{"formula": "TaW₂B₆", "sg": "R3̄m", "xc": "HISS", "remark": "without LO-TO splitting", "top zone-centre optical mode [cm⁻¹]": 936}
{"formula": "Ti₂PtCuAl₂", "sg": "P6̄m2", "xc": "MACE-MPA-0 (machine-learned potential)", "remark": "without LO-TO splitting", "top zone-centre optical mode [cm⁻¹]": 347}